Crystal & Space group & System & Functional & Result \\
\hline
Ag$_{5}$Y & #123 & on the lattice of Mg5Y & DFT (r2SCAN) & D(E) averaged from about 0.2 eV below to about 0.2 eV above E$_{F}$ 0.459 states/eV per atom; intraband plasma frequency ω$_{p}$ (isotropic average) 4.868 eV; Drude ħω_p (ab-plane component) 4.711 eV; Drude plasma energy ħω_p along the c axis 5.167 eV; bulk resistivity × MFP, directional mean 16.07 10⁻¹⁶ Ω m²; ρλ figure of merit for basal-plane transport 16.64 10⁻¹⁶ Ω m² \\
Ca2Ni & I4/mcm & - & PBEsol+DMFT & largest screened d-shell local moment in the paramagnetic phase 0.026 Bohr magnetons; maximum equal-time d-shell moment 0.850 Bohr magnetons; ratio of the quasiparticle effective mass to the band mass 1.070 \\
SnGeSi$_{2}$O$_{8}$ & #65 & - & DFT-PBEsol & total (electronic + ionic) dielectric constant 13 \\
SrZrO$_{2}$Te & #99 & - & DFT-PBEsol & computed energy gap 1.2 eV \\
HfNi$_{5}$ & #65 & +3% biaxial strain in the (100) plane & PET-OMAD-S (machine-learned potential) & lowest q = 0 optical phonon frequency ν$_{opt}$ (minus sign if imaginary) 117.3 cm⁻¹ \\
Ga4Se3S5 & P1 & +1.2% biaxial strain in the (001) plane & DFT (r2SCAN) & lattice constant a 6.577 Å; lattice parameter b 7.415 Å; unit-cell parameter c 7.484 Å; density 3.845 g/cm3; mean distance to the closest neighbouring atom 2.272 Å; shortest Ga–X distance (X in the first shell) 2.195 Å \\
ScInGaAl3P6 & P3 & - & DFT (LDA) & volume 22 Å3/atom \\
tetragonal zircon BiVO$_{4}$ & #141 & +1.5% biaxial strain in the (001) plane & DFT-PBEsol & computed energy gap 2.7 eV \\
Ti3MoSi2Ge2 & Pmm2 & - & PET-OMAD-S (machine-learned potential) & bulk modulus 143 GPa \\
HfMo$_{2}$NbN$_{4}$ & #25 & - & PET-OMat-S (machine-learned potential) & lowest q = 0 optical phonon frequency ν$_{opt}$ (minus sign if imaginary) 136.0 cm⁻¹ \\
PtCoO$_{2}$ & #166 & - & vdW-DF3-opt2 & volume 10 Å3/atom \\
Li$_{4}$CuNBrCl & #44 & - & evGW@r²SCAN & computed E$_{g}$^dir 2.742 eV \\